{"formula": "GaAs", "case": "H–As defect pair (H_i–As_Ga), in its lowest form at each charge", "xc": "r²SCAN", "(+/-) transition level above the valence band [eV]": 0.81, "pressure coefficient of ε(+1/-1) − E_V [meV/GPa]": 5, "pressure coefficient of the (+1/-1) transition level relative to the conduction band, as depth below the CBM [meV/GPa]": 105}